PBEsol on HSE06 geometries predicts that a defect pair of carbon incorporated on the oxygen sublattice and calcium incorporated on the zirconium sublattice in baddeleyite (ZrO2) (charge -1, spin 1/2, on the O site with 3 Zr at a mean 2.09 Å, about C1 symmetry, nucleus: Zr with 6 O at 2.05 to 2.31 Å and 1 C at 2.25 Å, 2.25 Å from the atom with the most spin) (remark: the isotropic part lacks core polarization) has a ⁹¹Zr anisotropic hyperfine coupling constant b (A∥ = a + 2b) of -1.83 MHz.

r²SCAN on HSE06 geometries predicts that rhenium incorporated on the titanium sublattice in antiferrodistortive SrTiO3 (charge +2, spin 1/2, about C1 symmetry, nucleus: O with 1 Re at 1.84 Å, 1 Ti at 2.18 Å and 2 Sr at 2.75 Å, 1.84 Å from the atom with the most spin) (remark: some of the distortion may be the host's own) has an oxygen-17 quadrupole coupling constant (QCC) of -0.63 MHz and a Voronoi spin population of the atom of -0.016 electrons.

optB88-vdW//rev-vdW-DF2 gives the reaction TaH3Cp2(g) + 4 SiHCl3(g) + 13/6 H2(g) → TaSi2(s) + 10/3 CH3CCH(g) + 2 SiCl2(g) + 8 HCl(g) (remark: this method missed its lab check, putting depositions too far uphill) a reaction energy (electronic) of 13.16 eV, a ΔrG at 200 °C, pi = 1 bar for every gas of 8.06 eV, a ΔrG at 300 °C, pi = 1 bar for every gas of 7.03 eV and a ΔrG at 400 °C, pi = 1 bar for every gas of 6.01 eV.

r²SCAN+rVV10//rev-vdW-DF2 gives dissociation of adsorbed Si2H6 into 2 SiH3* on Ni/Si-terminated NiSi(111) precovered with 8.6 CO nm⁻² (A = 1.16 nm²) (remark: the same calculation in rev-vdW-DF2 missed its lab check on clean surfaces' barriers; the surface itself rearranges; the saddle has no imaginary mode on a rigid slab; the layer rearranges into a higher form than its reference, and a lower one may exist; DFT didn't follow the whole path) an activation barrier relative to the adsorbed reactant of 1.83 eV.

PBE0-D3(BJ)/SMD//B3LYP-D4 gives the Si–O cleavage reaction Si(CH3)2(OH)–OSi(OH)3 + 2 HF in water (cluster model of low-k OSG) (associative route in 1 M pre-associated etchant with 3 extra explicit solvent waters) (remark: this method missed its lab check; the change with temperature is unreliable) a log10(k_Eyring/s⁻¹) per bond at 80 °C with 1 mol/L pre-associated etchant of 1.2.

HSE06 ΔSCF on r²SCAN+rVV10 geometries predicts that a C atom (in C2H5; bonded to 2 H and C, and to Al of the surface) of reacted AlEt3 (split into C4H10Al (on Al and N) and C2H5 (on Al)) on bare AlN (10-10) substrate (adsorbate coverage of 1.08 per nm²) (remark: its lab check passed, but had no case like this; other products may be lower) has a BE(C 1s) relative to E_vac of the surface prior to adsorption (single-line experimental calibration) of 288.24 eV.

optB88-vdW//rev-vdW-DF2 predicts that RuCl(CO)2(ads) on RuAl(110) with Al/Ru termination (remark: the same calculation in rev-vdW-DF2 missed its lab check) has a formation energy relative to Ru(s), CH4(g), H2O(g), HCl(g) and H2(g) of 1.12 eV.

r²SCAN+rVV10 predicts that the band of the Si-Cl stretch of Cl bonded to Si (mixed with the symmetric Ru-Si stretch of Si bonded to Cl and three Ru; one mode per cell) at the reacting site before the step SiH2Cl* → SiH2* + Cl* (earlier: SiH2Cl2 dissociates at its bond to Cl) on pristine Ru(0001) slab (simulation cell of 1.0 nm²) (remark: not checked against measurements; two H had left the Si atom beforehand, which the equation doesn't show) has an infrared intensity per cell for polarization perpendicular to the surface of 81 km/mol.

LAK on r²SCAN geometries predicts that an O atom (bonded to 2 In and 2 Ga; 3.15 Å from the defect) at interstitial H (charge -1; as a hydroxyl; nearest metals In at 2.5 Å, Ga at 2.6 Å, Ga at 2.6 Å, In at 3.0 Å and Ga at 3.2 Å) in a-InGaO (In:Ga = 1:5) (remark: such values missed their lab check; a learned potential made the glass; metals trap two of the electrons, and in HSE06 such forms are almost never as stable as charge +1) has a ¹⁷O quadrupole coupling constant (C_Q) of -4.44 MHz.

r²SCAN+rVV10 gives an individual Al atom on the (100) surface of Ag a nearest Ag neighbor distance at the minimum-energy binding site of 2.57 Å, a height above the topmost atom of the clean surface at the most stable adsorption site of 1.51 Å, a Bader charge q in the most favorable site of 0.93 e and an absolute Hirshfeld spin moment of the adatom at its most stable site of 0.00 μ_B.

BEEF-vdW on rescaled rev-vdW-DF2 geometries gives Al-terminated Al3Ta(110) with one Ta atom 4.0 Å below the surface replaced by Rh (remark: the same calculation in rev-vdW-DF2 missed its lab check on pure metals) an E_f(Rh_Ta) with respect to solid Rh and Ta of -0.45 eV.

r²SCAN+rVV10 gives a surface O atom (bonded to H and Zn, and to Sn of the adsorbate; donating an H bond to O; 0.5 Å above the adsorbate-free surface's top heavy atom) beside the adsorbed product of the step O-Sn(NMe2)3* + H2O → O-Sn(NMe2)2(OH)* + HNMe2 (earlier: Sn(NMe2)4 binds at O-H and loses NMe2 as HNMe2) on hydroxylated (0001) slab of wurtzite ZnO (bridging OH: 5.6 nm⁻²) (adsorbate coverage of 0.92 per nm²) (remark: the slab has an unscreened polarization field; the product may have lower forms) a d(O–H) of 0.98 Å, a d(O–Zn) of 2.01 Å, an interatomic distance of the O-Sn bond (substrate to adsorbate) of 2.07 Å and a H···acceptor distance of the hydrogen bond donated to O of 1.89 Å.

r²SCAN on HSE06 geometries gives a defect pair of aluminum incorporated on the silicon sublattice and interstitial sodium in α-quartz SiO2 (charge -1, spin 1/2, about C1 symmetry, nucleus: O with 2 Si at 1.59 to 1.71 Å, 1.71 Å from the atom with the most spin) (remark: this charge is never the stable one) an oxygen-17 quadrupole coupling constant (QCC) of -4.11 MHz and a Voronoi spin population of the atom of 0.114 electrons.

binary-encounter-Bethe (BEB) theory on G0W0 levels//ωB97X-D3(BJ) gives gaseous IrI (name: iridium monoiodide) (remark: not checked against measurements) a 10 eV total electron ionisation (EI) cross-section of 0.633 Å², a 12 eV total electron ionisation (EI) cross-section of 2.17 Å², a 15 eV total electron ionisation (EI) cross-section of 4.68 Å², a 20 eV total electron ionisation (EI) cross-section of 7.76 Å², a 30 eV total electron ionisation (EI) cross-section of 11.2 Å² and a 50 eV total electron ionisation (EI) cross-section of 13.2 Å².

DFT-r2SCAN gives antimony incorporated on the nitrogen sublattice in V2N (P-31m) (lowest of the nonequivalent sites, elemental-reference or zero-vacancy-energy bounds for the rich limits, equilibrium with other compounds disregarded) (remark: not checked against measurements) a heat of solution of bulk antimony at the V-rich limit of 5.74 eV and a heat of solution of bulk antimony at the N-rich limit of 9.03 eV.

harmonic transition-state theory on RPBE//rev-vdW-DF2 predicts that the reaction O2* → 2 O* on Ir(111) precovered with 1.9 hfac per nm² (1.61 nm² cell, hfac: hexafluoroacetylacetonate) has a base-10 logarithm of the forward reaction rate constant in s⁻¹ at 200 °C of 11.8, a base-10 logarithm of the forward reaction rate constant in s⁻¹ at 300 °C of 12.0, a base-10 logarithm of the forward reaction rate constant in s⁻¹ at 400 °C of 12.2 and a lg(k_rev/s⁻¹) at 300 °C, site-normalised, unit coverages of -6.3.